Task: estimate the optB88-vdW//rev-vdW-DF2 result for the reaction HCHO* → CH2* + O* on Rh(111) precovered with 3.0 CH2CHCH2 per nm² (1.01 nm² cell) (remark: not checked against measurements).
Answer: ΔrE for separately adsorbed species -0.09 eV

Task: estimate the r2SCAN+rVV10 result for the reaction Al-O + NH3 → Al-NH2 + H-O of one molecule with one Al-O bond in vitreous LaAlO3 (mean from a sample of 3 typical bonds) (remark: this method missed its lab check on reaction energies; a learned potential made the glass; the search is unsure in glasses with a metal; at some sites the attacked bond doesn't fully break; at some sites the search may have missed a lower form; at some sites it includes a lasting rearrangement of the glass).
Answer: ΔrE relative to the infinitely separated molecule and glass, negative if exoergic 1.46 eV

Q: What does r2SCAN+rVV10//rev-vdW-DF2 give for the reaction Zr(cyclo[CCHCHCHCH])Cl3* → ZrCl3* + cyclo[CCHCHCHCH]* on Si-terminated ZrSi2(021) (axes c < a < b) (remark: this method puts whole depositions too far uphill)?
A: The ΔrE for separately adsorbed species is -0.18 eV.

Task: estimate the RPBE//r2SCAN+rVV10 result for the reaction As (adatom) + P (top layer) → As (top layer) + P (adatom) (an adatom's exchange into the top layer) on GaP(110) clean surface (1.25 nm² supercell) (remark: not checked against measurements).
Answer: reaction energy (ΔE_rxn) 0.33 eV

Task: estimate the r2SCAN+rVV10 result for the reaction Zn-O + NH3 → Zn-NH2 + H-O of one molecule with one Zn-O bond in vitreous InGaZnO4 (one representative bond (d = 1.97 Å), attacked Zn with 5 O neighbours, leaving O with 1 Ga, 1 Zn and 1 In neighbours at 99° and 126° to the bond) (remark: this method missed its lab check on reaction energies; a learned potential made the glass; other bonds change too; the search is unsure in glasses with a metal; the attacked bond doesn't fully break).
Answer: ΔrE relative to the infinitely separated molecule and glass, negative if exoergic 1.37 eV

Task: estimate the optB88-vdW//rev-vdW-DF2 result for the reaction H2* → 2 H* on Al-terminated RuAl(100) precovered with 20.5 H per nm² (supercell area of 1.07 nm²) (remark: not checked against measurements).
Answer: ΔrE for separately adsorbed species 0.08 eV

Q: What does RPBE//rev-vdW-DF2 give for the surface reaction Al(CH3CH(CH2)CH3)2F(ads) → Al(CH3CH(CH2)CH3)2(ads) + F(ads) on NiAl(100) with Al termination (remark: this method puts whole depositions too far uphill)?
A: The ΔrE for separately adsorbed species is -0.15 eV.

Q: What does RPBE//rev-vdW-DF2 give for the reaction Hf(MeCp)(CH3)* → Hf(CH3)* + (MeCp)* on Si-terminated HfSi(210) (axes b < c < a) (remark: this method puts whole depositions too far uphill)?
A: The ΔrE for separately adsorbed species is 1.61 eV.

Q: What does rev-vdW-DF2 give for the reaction Ir(C2H4)2(acac)* + O* → Ir(CH3C(O)CHC(CH2)O)(C2H4)2* + OH* on Ir(100) (acac: acetylacetonate) (remark: this method puts whole depositions too far uphill; a bond is so stretched that an adsorbate may be little more than its pieces)?
A: The ΔrE for separately adsorbed species is -0.89 eV.

Task: estimate the rev-vdW-DF2 result for the reaction CpH* → (Cp)* + H* on Cu(111) (remark: not checked against measurements).
Answer: ΔrE for separately adsorbed species -0.39 eV

Task: estimate the rev-vdW-DF2 result for hydrogen loss from adsorbed CH2CHCHC (CH2CHCHC* → CHCHCHC* + H*) on the Ni/Si-terminated NiSi(010) slab with bulk axes b < a < c (remark: not checked against measurements; the surface itself rearranges).
Answer: ΔrE for separately adsorbed species -0.08 eV

Q: What does optB88-vdW//rev-vdW-DF2 give for the reaction Mo((CH3)3CN)2(N(CH3)2)2* + H* → Mo((CH3)3CN)2(N(CH3)2)* + HN(CH3)2* on Si-terminated Mo5Si3(110) (remark: this method puts whole depositions too far uphill)?
A: The ΔrE for separately adsorbed species is -0.51 eV.